Calculated properties

Compound	Space group	Theory	Theoretical lowest direct band-gap energy E_dir [eV]
O6TeTiZn	P312, no. 149	PBEsol	2.086